F-43m GaAs host with germanium incorporated at 1.56% of the arsenic lattice positions (3.4×10²⁰ cm⁻³), regularly spaced neutral dopants, constrained to the pristine r2SCAN cell, no SO coupling
functional: TASK on r2SCAN geometries
remark: not checked against measurements
EV − EF: 0.144 eV
height of the conduction-band minimum (CBM) above the Fermi energy: 1.635 eV

single Fe atom on freestanding monolayer 1H-WS₂ with an O_S substitutional defect in the upper face
functional: RPBE on r2SCAN+rVV10 geometries
remark: the same calculation in r2SCAN+rVV10 missed its lab check
−ΔE_ads at the most stable site, relative to the free atom: 1.24 eV
saddle-point energy for passing through, measured from the free-atom limit: 2.41 eV
energy of the lowest-energy site referenced to the adatom on the pristine sheet: -0.02 eV
energy difference between the penetration transition state and an adatom on the pristine sheet, positive if the transition state is higher: 3.62 eV

Mo(110) with half a monolayer of O adsorbed at three-fold hollows in a (2×1) pattern, N atom (bonded to 3 H, and to Mo of the surface) of intact adsorbed NH3, 0.89 nm⁻² coverage
functional: PBEsol ΔSCF on r2SCAN+rVV10 geometries
EB(N 1s) (EF = 0, calibrated to one experimental line): 400.22 eV

a-InZnO (In:Zn = 1:2), In atom (with a share of the trapped electrons; neighbours O at 2.14, 2.16, 2.21 and 2.21 Å; H at 2.37 Å; nearest metal In at 3.00 Å; 2.37 Å from the defect) at an O vacancy holding one H (charge -1; as H on metal; the missing O was bonded to 2 In and 2 Zn; nearest metals Zn at 1.9 Å, Zn at 2.0 Å, In at 2.2 Å, In at 2.4 Å and Zn at 3.3 Å)
functional: LAK on r2SCAN geometries
remark: such values missed their lab check, which had only other elements; a learned potential made the glass; it may ionize in a larger cell; metals trap two of the electrons, and in HSE06 such forms are almost never as stable as charge +1
¹¹⁵In NMR quadrupolar coupling parameter C_Q: 213 MHz
EFG asymmetry parameter η: 0.19

H⁺ + Br + 2e⁻ channel in the electron ionization of gas-phase HBr
functional: PBE0-D3(BJ)//ωB97X-D3(BJ)
remark: not checked against measurements
0 K thermochemical threshold energy: 17.25 eV

otherwise H-passivated (110) surface of Si, band of the Si-H stretch of SiH bonded to Ge and two Si (one mode per cell) at the reacting site after the step GeH3* → GeH* + H2(g) (at two bonded surface atoms (Ge-GeH3 and Ge-H)), simulation cell of 1.3 nm²
functional: r2SCAN+rVV10
remark: the product may have lower forms
harmonic frequency: 2171 cm^-1
anharmonic vibrational frequency in the Morse approximation: 2091 cm^-1
harmonic frequency of the deuterated isotopologue (D replacing H): 1561 cm^-1

surface reaction SiClF₃_ads → SiClF₂_ads + F_ads on CoSi(100), Co/Si termination
functional: harmonic transition-state theory on RPBE//rev-vdW-DF2
remark: only an estimate, as no saddle converged
log10(k_rev/s⁻¹) at 300 °C, per site at unit coverages: 0.2
log10 of the reactive sticking probability at 300 °C: -13.6

4H-SiC (P6₃mc), silver-for-silicon substitution, at the h site of Si, total magnetic moment 2 μ_B for q = +1 and 3 μ_B for q = 0
functional: DFT (r2SCAN)
remark: such values missed their lab check
free-to-bound emission linewidth at 0 K (electron capture in charge state +1): 0.30 eV

N occupying the oxygen site in underdense a-InGaZnO₄ (ρ = 5.24 g cm⁻³), relative to half a molecule each of N₂ and O₂, electron chemical potential at the CBM, O site with original nearest neighbours Ga at 1.86, 1.88 Å and Zn at 2.04 Å
functional: HSE06 (relaxed in HSE06)
remark: a learned potential made the glass; not checked against measurements, and a related check on crystals missed; one site in one model
E_f (q = +1): 5.67 eV
E_f (q = 0): 4.33 eV
E_f (q = -1): 3.60 eV

atomic N adsorbed on aminated monoclinic HfO2(001), with 3.8 bridging NH2 and 3.8 bridging OH per nm², coverage 0.95 per nm², reacted: N2H2 (with NH2 from the surface, on Hf)
functional: r2SCAN+rVV10
remark: not checked against measurements; the surface is metastable, as it has a lower form; other products may be lower
E_ads for reactive adsorption from the gas phase (negative if exothermic): -2.76 eV

SiI₂CH₃* → CH₃* + SiI₂* on the Si-terminated TiSi(210) surface (b < c < a)
functional: RPBE//rev-vdW-DF2
remark: further bonds break past the saddle
forward barrier Ea,fwd, referenced to the adsorbed reactant: 2.07 eV

Si₃₀C₁₀O₅₅H₃₀ model of organosilicate glass (SiCOH) with a methyl-to-silicon ratio of 1:3, one NH3 molecule, single-cell bottleneck, center-to-nearest-atom distance 1.25 Å in the pristine glass, closest approach 2.10 Å between H and O
functional: rev-vdW-DF2 on r2SCAN+rVV10 geometries
remark: not checked against measurements; the glass is a bond-switching model; a lower path may be missing
ETS − E_gas for permeation (TS: highest point of the easiest path through the glass, gas: free-gas reference state): 0.39 eV
migration energy Em (deepest site to the peak of the lowest-barrier path across the glass): 0.80 eV